{"compound": "HfZr2Se5S", "space_group": "Cm", "method": "LDA", "remark": "doubtful: it includes the strain energy of another functional's geometry", "energy relative to the composition-weighted average of HfZr2Se6 and HfZr2S6 in their P-31m forms [meV per atom]": 0.526}
{"compound": "triclinic HfZr2Se3S3", "space_group": "P1, no. 1", "method": "rev-vdW-DF2", "energy relative to the composition-weighted average of HfZr2Se6 and HfZr2S6 in their P-31m forms [meV per atom]": 2.944}
{"compound": "monoclinic HfZr2SeS5", "space_group": "Cm, no. 8", "method": "HSE06+D3", "energy relative to the composition-weighted average of HfZr2Se6 and HfZr2S6 in their P-31m forms [meV per atom]": 1.177}